[r2SCAN] CuScW2O8 [C2/c, no. 15]: average volume per atom = 11 Å³ per atom
[r2SCAN] ZrSi29N40 [Pm, no. 6]: average volume per atom = 11 Å³ per atom
[r2SCAN] LiBaP [P6_3/mmc, no. 194]: average volume per atom = 26 Å³ per atom
[r2SCAN+rVV10] Mg3Hg12VSe16 [R3m]: average volume per atom = 28 Å³ per atom